MACE-MPA-0 (machine-learned potential) gives monoclinic Co2NiCu2Al5 (space group Cm) a heat of formation of -0.39 eV/atom.

r2SCAN meta-GGA gives Mg2Pt2ZnIn (space group P-4m2) a heat of formation of -0.60 eV/atom.